SevenNet-0 (machine-learned potential) gives the (11-20) surface of PbCdTe2 in R-3m (6.5 Å film) a surface formation energy of 0.2 J m⁻². DFT-PBE gives the (100) ε-Au₃In surface (9.4 Å film) (remark: doubtful: it includes the strain energy of another functional's geometry) a surface formation energy of 0.5 J m⁻². DFT-PBEsol gives the (100) ordered Hf₀.₅Ti₀.₅O₂ surface in #5 (9.7 Å film) a surface formation energy of 1.0 J m⁻². DFT-PBE predicts that the (010) SnGeSb₂Te₅ surface in #8 (12.4 Å film) has a surface formation energy of 0.1 J m⁻². MACE-MPA-0 (machine-learned potential) gives the (112̄0) Hf₄N₃ surface in #160 (8.0 Å film) a surface formation energy of 2.0 J m⁻². DFT-r2SCAN gives the (110) surface of zinc-blende GaSb in F-43m (10.8 Å film) a surface formation energy of 0.6 J m⁻². SevenNet-l3i5 (machine-learned potential) gives the (0001) corundum-type In₂O₃ surface (9.7 Å film) a surface formation energy of 1.0 J m⁻². SevenNet-l3i5 (machine-learned potential) gives the (110) ordered Mg₀.₅CdZn₀.₅SO surface in #38 (8.7 Å film) a surface formation energy of 0.6 J m⁻². DFT (LDA) predicts that the (010) surface of GeSi2N4 in P21/m (5.9 Å film) has a surface formation energy of 2.7 J m⁻². PET-OMat-S (machine-learned potential) gives the (110) B2 NiMn surface (8.1 Å film) a surface formation energy of 1.8 J m⁻². DFT-PBE predicts that the (112̄0) MgZnPI surface in #156 (8.5 Å film) (remark: doubtful: it includes the strain energy of another functional's geometry) has a surface formation energy of 0.3 J m⁻². PET-OMat-S (machine-learned potential) gives the (010) ordered Hf₀.₅Ti₀.₅Si₂ surface in #38 (3.6 Å film) a surface formation energy of 1.9 J m⁻². DFT (LDA) gives the (112̄0) Co₂NiSi₆ surface in #164 (3.8 Å film) a surface formation energy of 1.9 J m⁻². PBEsol+U gives the (0001) 1T-Li₂MnO₂ surface (5.2 Å film) (remark: doubtful: it includes the strain energy of another functional's geometry) a surface formation energy of 0.6 J m⁻². revTPSS gives the (100) ordered PbS₀.₅Se₀.₂₅Te₀.₂₅ surface in #12 (21.1 Å film) a surface formation energy of 0.5 J m⁻². DFT-PBEsol predicts that the (100) ordered In₀.₅Ga₀.₅S₀.₅Te₀.₅ surface in #31 (4.1 Å film) has a surface formation energy of 0.2 J m⁻². SevenNet-l3i5+D3(BJ) (machine-learned potential) gives the (001) CdAs surface in #61 (4.1 Å film) a surface formation energy of 0.6 J m⁻². DFT-PBE predicts that the (110) surface of Fe2PtPd in P4/mmm (7.7 Å film) has a surface formation energy of 2.0 J m⁻². DFT-PBE gives the (001) bcc Fe surface in #229 (9.8 Å film) (remark: doubtful: it includes the strain energy of another functional's geometry) a surface formation energy of 2.6 J m⁻². As measured, Fe (δ, Im-3m) has a mean surface energy of 1.91 J/m² (at melting point, in argon, zero creep). DFT-r2SCAN gives the (110) NaCl surface (10.0 Å film) (remark: doubtful: it includes the strain energy of another functional's geometry) a surface formation energy of 0.4 J m⁻². Experiment gives NaCl (Fm-3m) a surface energy of 0.3 J/m² (in air, splitting). DFT-PBE gives the (110) LiAgCl₂ surface in #123 (13.3 Å film) (remark: doubtful: it includes the strain energy of another functional's geometry) a surface formation energy of 0.0 J m⁻². DFT-PBE predicts that the (101̄1) trigonal Te surface in #152 (11.6 Å film) has a surface formation energy of 0.5 J m⁻². WC gives the (0001) A-type Y₂O₃ surface in #164 (11.6 Å film) (remark: doubtful: it includes the strain energy of another functional's geometry) a surface formation energy of 0.9 J m⁻². Measurements on Y2O3 (cubic, Ia-3) find a mean surface energy of 1.66 J/m² (surface enthalpy). DFT-PBE predicts that the (010) surface of KCNS in Pbcm (16.4 Å film) (remark: doubtful: it includes the strain energy of another functional's geometry) has a surface formation energy of 0.2 J m⁻². DFT-PBE gives the (100) surface of KLi2PS4 in I-42m (16.3 Å film) a surface formation energy of 0.2 J m⁻². DFT (LDA) gives the (110) chalcopyrite AgAlSe₂ surface (10.4 Å film) (remark: doubtful: it includes the strain energy of another functional's geometry) a surface formation energy of 0.5 J m⁻². DFT-r2SCAN predicts that the (010) AlNbO₄ surface in #30 (4.6 Å film) (remark: doubtful: it includes the strain energy of another functional's geometry) has a surface formation energy of 1.2 J m⁻². SevenNet-l3i5 (machine-learned potential) gives the (112̄0) NbSiC₂ surface in #156 (9.7 Å film) a surface formation energy of 1.5 J m⁻². DFT-r2SCAN gives the (100) surface of PtNiSi2 in Pmn21 (3.5 Å film) (remark: doubtful: it includes the strain energy of another functional's geometry) a surface formation energy of 1.7 J m⁻². PBE+D3(BJ) predicts that the (112̄0) In₃PAs₂ surface in #156 (6.5 Å film) (remark: doubtful: it includes the strain energy of another functional's geometry) has a surface formation energy of 0.7 J m⁻². DFT-PBEsol predicts that the (100) PdAu₃ surface in #139 (4.1 Å film) has a surface formation energy of 1.4 J m⁻². MACE-MPA-0 (machine-learned potential) gives the (112̄0) AgCrS₂ surface in #160 (5.3 Å film) a surface formation energy of 0.5 J m⁻².